Calculated properties

Fd-3m Si(110) with a F-43m YPtSb(110) overlayer
functional: r²SCAN+rVV10
interface separation energy: 2.02 J/m²
minimum interfacial distance: 2.40 Å
dipole potential step across the interface: -1.27 eV

P4_2/mnm CoF2(100) with an Im-3m Mo(110) overlayer
functional: r²SCAN+rVV10
minimum interfacial distance: 2.10 Å
dipole potential step across the interface: -1.04 eV

Sn(100) on HfSiO4(100) (zircon structure)
functional: r²SCAN+rVV10
equilibrium interface separation deq: 2.18 Å

Fd-3m Ge(100) with a Pm-3m KHgF3(100) overlayer
functional: r²SCAN+rVV10
interface separation energy: 2.22 J/m²
minimum interfacial distance: 1.79 Å
dipole potential step across the interface: 0.222 eV

Pm-3m LaZn(110) with an Im-3m Li(110) overlayer
functional: r²SCAN+rVV10
interface separation energy: 1.21 J/m²
minimum interfacial distance: 2.65 Å
ΔΦ (Li relative to LaZn): 0.164 eV

C2/m As2Te3(201) with an I-42d ZnSnAs2(110) overlayer
functional: r²SCAN+rVV10
interface separation energy: 0.348 J/m²
minimum interfacial distance: 2.62 Å
dipole potential step across the interface: 0.396 eV

I4/mmm Ca2ZnN2(110) covered by Fm-3m Ag(111), coincidence cell 2
functional: r²SCAN+rVV10 with HSE06 band edges
remark: this method failed a lab check: a barrier's change between two metals on one substrate
n-type SBH: 0.378 eV
p-type SBH: 1.22 eV

P6_3/mmc BaNiO3(10-10) covered by P-3m1 SiTe2(0001)
functional: r²SCAN+rVV10 with HSE06 band edges
remark: this method failed a lab check: a barrier's change between two metals on one substrate
n-type SBH: 1.89 eV
p-type SBH: 1.31 eV